{"formula": "H4FeO2Br2", "sg": "No. 12", "case": "↑↓↑↓ spin order", "xc": "HSE06", "net spin moment [μB per atom]": 0.00}
{"formula": "Sr2Si3O8", "sg": "No. 12", "xc": "PBEsol", "computed Eg [eV]": 3.83}
{"formula": "RuCrSb2", "sg": "Pmc21", "case": "spins 90° spiral", "xc": "AM05", "remark": "doubtful", "relative energy (ferromagnetic start = 0) [meV per Cr atom]": 47.66}
{"formula": "RbFeGaF6", "sg": "No. 149", "case": "[0001]–[1-100] shear strain: +3.6%", "xc": "PBEsol+SOC", "largest local magnetic moment (spin contribution) [μB]": 3.648, "maximum on-site orbital magnetic moment (absolute value) [μB]": 0.024}
{"formula": "MgHfZn", "sg": "P4/nmm", "xc": "r2SCAN", "formation energy [eV per atom]": -0.12}
{"formula": "TaNiGe", "sg": "No. 44", "xc": "HSE06", "density of states within about 0.2 eV of the Fermi energy [states/eV per atom]": 0.302}
{"formula": "Cd4S2SeTe", "sg": "No. 156", "case": "-2% [0001] uniaxial strain", "xc": "Stillinger-Weber (force field)", "lowest optical phonon frequency at Γ (imaginary shown as negative) [cm-1]": 48.28}
{"formula": "KFeO3", "sg": "Pm-3m", "case": "on the lattice of KOsO3", "xc": "LAK", "density of states within about 0.2 eV of the Fermi energy [states/eV per atom]": 0.429, "degree of spin polarisation around EF [%]": -52.47, "largest local magnetic moment (spin contribution) [μB]": 3.319}
{"formula": "Hg2SnSiP4", "sg": "Aem2", "xc": "PET-MAD-S 1.6+D3(BJ) (machine-learned potential)", "cell volume per atom [Å3/atom]": 22.9}
{"formula": "Fe6GaIn", "sg": "P4/mmm", "case": "on the lattice of Fe6GaAl", "xc": "r2SCAN", "computed Eg [eV]": 0.00}
{"formula": "Y3NbO7", "sg": "No. 63", "xc": "PBE0", "computed minimum direct energy gap [eV]": 5.325}
{"formula": "MgZrCoIn", "sg": "P4222", "xc": "HSE06", "computed Eg [eV]": 0.00}
{"formula": "C10H4N4S4", "sg": "P21/c", "case": "at 4 GPa", "xc": "r2SCAN+rVV10", "remark": "doubtful", "directional harmonic mean hole mass ⟨1/mh*⟩⁻¹ [mₑ]": 0.790}
{"formula": "W5Mo3", "sg": "No. 123", "xc": "HSEsol", "cell volume per atom [Å3/atom]": 15.4}
{"formula": "Fe5Co3NiPd", "sg": "Cm", "case": "+1.5% uniaxial strain along [010]", "xc": "v2-sregTM", "density of states within about 0.2 eV of the Fermi energy [states/eV per atom]": 0.699, "degree of spin polarisation around EF [%]": -60.84, "largest local magnetic moment (spin contribution) [μB]": 2.869}
{"formula": "Cd2Hg2Zn4SeS7", "sg": "No. 6", "case": "[010]–[001] shear strain: +1.5%", "xc": "PET-OMAD-S (machine-learned potential)", "total energy per atom referenced to zero strain [meV/atom]": 0.304, "tangential stress [GPa]": 0.270}